First-principles data

r²SCAN predicts that Na_Nb in a-Ni₆₀Nb₄₀ (mean of the per-site values) (remark: this method missed its lab check; a learned potential made the glass; only 1 site gave a value; sites were chosen for an easy hop of the host's atom) has an activation energy of the vacancy hop relative to Nb's own (barrier difference less binding) of -0.51 eV.